[HSEsol] ordered InP₀.₄As₀.₂Sb₀.₄(112̄0) surface (R3m, no. 160), 6.5 Å thick film: electron affinity = 4.36 eV
[WC] D022 titanium trialuminide(1 0 0) surface, 3.8 Å thick film: work function = 4.25 eV
[HSE06@PBE] sodium orthothiostannate(0 0 1) surface (P4̄2₁c, no. 114), 7.0 Å thick film: electron affinity = 3.61 eV
[SevenNet-0+D3(BJ) (machine-learned potential)] LaY₃Zr₄O₁₄ (R3̄m, no. 166): formation energy = -3.52 eV per atom
[GGA-PBEsol] Mg₂Y₄Ni₂CuAg (Amm2, no. 38): crystallographic density Dx = 5.533 g/cm3, mean nearest-neighbour distance = 2.755 Å, a = 3.600 Å, b-axis length = 10.58 Å, unit-cell parameter c = 10.93 Å, average nearest-neighbor distance around Ag (CN = 9) = 2.982 Å
[GGA-PBEsol] ordered CdBeS₁.₅Te₀.₅(112̄0) surface (P3m1, no. 156), 9.8 Å thick film (remark: doubtful: it includes the strain energy of another functional's geometry): surface energy σ = 0.09 J/m2
[PBE+D3(BJ)] hcp aluminium, In on a lattice site, substitution level 1/48 (remark: doubtful: it includes the strain energy of another functional's geometry): ΔE_sub = 0.89 eV
[GGA-PBEsol] Hf₂ZrSeS₅, nanosheet: calculated band gap = 0.92 eV
[GGA-PBE] GeSi₅ (Imm2, no. 44): calculated Eg^dir = 1.069 eV
[GGA-PBE] elemental tantalum(0 0 1) surface (Im3̄m, no. 229), 9.8 Å thick film: electronic DOS in a window of about ±0.2 eV centered on the Fermi energy = 0.824 states/eV per atom
[SevenNet-0 (machine-learned potential)] BiScSb₂Se₂Te₄ (Pm, no. 6): G_Hill = 5.71 GPa, modulus of elasticity (Hill average) = 14.86 GPa, ω_max(Γ) of the simulation cell = 189.4 cm^-1, mixing energy relative to BiSb₃Se₂Te₄ and BiSc₃Se₂Te₄ in the P1 structure = 3.900 meV per atom
[PBE+D3(BJ)] Zn₂PBr (R3m, no. 160), nanosheet, 4-layer-thick film: mean nearest-neighbour distance = 2.363 Å, thickness between the outermost atoms = 24.05 Å, average interlayer distance d = 6.804 Å
[r²SCAN] MgZn₂O₃, thin (010)-oriented layer, around 15 Å thick, {110} surface in the parent cubic setting, substitutional Cu on the outermost Zn sites: electronic DOS in a window of about ±0.2 eV centered on the Fermi energy = 0.094 states/eV per atom, spin polarisation of the electronic states near the Fermi level = -96.68 %, largest local spin magnetic moment μ_spin = 0.576 μB
[WC] ScCd3 (P63/mmc): electronic DOS in a window of about ±0.2 eV centered on the Fermi energy = 0.607 states/eV per atom
[GGA-PBEsol] CoTi (Pm3̄m, no. 221) (remark: doubtful): spin polarisation of the electronic states near the Fermi level = 5.23 %, largest local spin magnetic moment μ_spin = 0.589 μB
[LDA] ordered Ge₀.₄Si₀.₆ (Cm, no. 8), Sb substituting for Si (site 4 of 6), substitution level 1/18 (remark: doubtful: it includes the strain energy of another functional's geometry): ΔE_sub = 0.92 eV
[PBE+D3] stannic sulfide, neutral S antisite on the Sn site in a sheet, simulation box of 36 atoms: electron affinity = 5.49 eV
[GGA-PBEsol] TaNbN2 (Cmc21): G_Hill = 243.2 GPa, modulus of elasticity (Hill average) = 592.4 GPa, Poisson's ratio (Hill) = 0.218, aggregate compressional wave velocity VP = 7.569 km/s, speed of sound (shear waves, polycrystal) = 4.545 km/s, Debye temperature from elastic constants = 680.4 K
[rev-vdW-DF2] IrSbS (Pmn21), (100) surface, 9.6 Å film: work function = 5.24 eV
[PET-OMat-S (machine-learned potential)] PdNi₅ (C2/m, no. 12), Co substituting for Ni (next to 9 Ni and 3 Pd), substitution level 1/30: ΔE_sub = 0.03 eV
[GGA-PBE] AgAl(0 0 1) surface (I4₁/amd, no. 141), 8.4 Å thick film (remark: doubtful): electronic DOS in a window of about ±0.2 eV centered on the Fermi energy = 0.429 states/eV per atom
[revPBE+D3(BJ)] ordered In₀.₇₅Ga₀.₂₅Se₀.₅S₀.₅ (R3m, no. 160), Te substituting for Se (next to 3 In), substitution level 1/8 (remark: doubtful: it includes the strain energy of another functional's geometry): ΔE_sub = 0.69 eV
[LDA] ordered Sn₀.₅Ge₀.₅O₂(0 1 0) surface (Cmmm, no. 65), 9.8 Å thick film: ionization energy = 7.48 eV
[optB86b-vdW] MnFe₅ (P3̄m1, no. 164): formation energy = 0.04 eV per atom